[DFT (r2SCAN)] Rh5LaSbP2 (space group P4/mmm, No. 123): mean atoms-in-molecules (AIM) basin volume for La = 21.9 Å^3, mean atoms-in-molecules (AIM) basin volume for Rh = 18.9 Å^3, mean atoms-in-molecules (AIM) basin volume for Sb = 18.1 Å^3, mean atoms-in-molecules (AIM) basin volume for P = 15.3 Å^3
[DFT (r2SCAN)] Ta3W3B4 (space group Amm2): mean atoms-in-molecules (AIM) basin volume for Ta = 12.1 Å^3, mean atoms-in-molecules (AIM) basin volume for W = 14.6 Å^3, mean atoms-in-molecules (AIM) basin volume for B = 9.9 Å^3
[DFT (r2SCAN)] Sn2AsS (space group R-3m): mean atoms-in-molecules (AIM) basin volume for Sn = 21.8 Å^3, mean atoms-in-molecules (AIM) basin volume for As = 26.4 Å^3, mean atoms-in-molecules (AIM) basin volume for S = 25.6 Å^3
[DFT (r2SCAN)] In2Rh2Ba (space group P4/nmm, No. 129): mean atoms-in-molecules (AIM) basin volume for Ba = 25.8 Å^3, mean atoms-in-molecules (AIM) basin volume for Rh = 24.7 Å^3, mean atoms-in-molecules (AIM) basin volume for In = 21.5 Å^3
[r²SCAN+rVV10] BiSr2F (space group Cmce, No. 64): mean atoms-in-molecules (AIM) basin volume for Sr = 21.1 Å^3, mean atoms-in-molecules (AIM) basin volume for Bi = 62.8 Å^3, mean atoms-in-molecules (AIM) basin volume for F = 17.0 Å^3
[DFT (r2SCAN)] MgLiAsO4 (space group Pnma, No. 62): mean atoms-in-molecules (AIM) basin volume for Li = 3.1 Å^3, mean atoms-in-molecules (AIM) basin volume for Mg = 4.8 Å^3, mean atoms-in-molecules (AIM) basin volume for As = 7.5 Å^3, mean atoms-in-molecules (AIM) basin volume for O = 15.0 Å^3
[DFT (r2SCAN)] ThNa3F7 (space group Cm, No. 8): mean atoms-in-molecules (AIM) basin volume for Na = 8.7 Å^3, mean atoms-in-molecules (AIM) basin volume for Th = 17.9 Å^3, mean atoms-in-molecules (AIM) basin volume for F = 17.1 Å^3
[DFT (r2SCAN)] ZnCa2SrO4 (space group Cmcm, No. 63): mean atoms-in-molecules (AIM) basin volume for Sr = 16.9 Å^3, mean atoms-in-molecules (AIM) basin volume for Ca = 11.6 Å^3, mean atoms-in-molecules (AIM) basin volume for Zn = 10.2 Å^3, mean atoms-in-molecules (AIM) basin volume for O = 15.6 Å^3
[r²SCAN+rVV10] C4H10Cl2NOP (space group P2_1/c, No. 14): mean atoms-in-molecules (AIM) basin volume for C = 8.7 Å^3, mean atoms-in-molecules (AIM) basin volume for H = 6.7 Å^3, mean atoms-in-molecules (AIM) basin volume for P = 4.6 Å^3, mean atoms-in-molecules (AIM) basin volume for O = 19.0 Å^3, mean atoms-in-molecules (AIM) basin volume for N = 14.1 Å^3, mean atoms-in-molecules (AIM) basin volume for Cl = 32.1 Å^3
[DFT (r2SCAN)] RuZr2 (space group I4/mmm, No. 139): mean atoms-in-molecules (AIM) basin volume for Zr = 16.7 Å^3, mean atoms-in-molecules (AIM) basin volume for Ru = 23.2 Å^3
[r²SCAN+rVV10] HfLa4As5 (space group I4, No. 79): mean atoms-in-molecules (AIM) basin volume for La = 22.5 Å^3, mean atoms-in-molecules (AIM) basin volume for Hf = 16.2 Å^3, mean atoms-in-molecules (AIM) basin volume for As = 33.0 Å^3
[r²SCAN+rVV10] RuLa6Se5 (space group C2/m, No. 12): mean atoms-in-molecules (AIM) basin volume for La = 23.3 Å^3, mean atoms-in-molecules (AIM) basin volume for Ru = 33.4 Å^3, mean atoms-in-molecules (AIM) basin volume for Se = 33.3 Å^3
[DFT (r2SCAN)] AgCuYSi2 (space group I-4m2, No. 119): mean atoms-in-molecules (AIM) basin volume for Y = 15.5 Å^3, mean atoms-in-molecules (AIM) basin volume for Cu = 14.4 Å^3, mean atoms-in-molecules (AIM) basin volume for Ag = 18.8 Å^3, mean atoms-in-molecules (AIM) basin volume for Si = 18.3 Å^3
[DFT (r2SCAN)] VLa2N2 (space group C2/m, No. 12): mean atoms-in-molecules (AIM) basin volume for La = 22.1 Å^3, mean atoms-in-molecules (AIM) basin volume for V = 15.8 Å^3, mean atoms-in-molecules (AIM) basin volume for N = 14.2 Å^3
[r²SCAN+rVV10] Ba2SiPo2S2 (space group P2_1/m, No. 11): mean atoms-in-molecules (AIM) basin volume for Ba = 27.6 Å^3, mean atoms-in-molecules (AIM) basin volume for Si = 11.9 Å^3, mean atoms-in-molecules (AIM) basin volume for Po = 48.8 Å^3, mean atoms-in-molecules (AIM) basin volume for S = 30.8 Å^3
[DFT (r2SCAN)] In14Mg20K3 (space group Pm-3m, No. 221): mean atoms-in-molecules (AIM) basin volume for K = 21.2 Å^3, mean atoms-in-molecules (AIM) basin volume for Mg = 9.6 Å^3, mean atoms-in-molecules (AIM) basin volume for In = 47.6 Å^3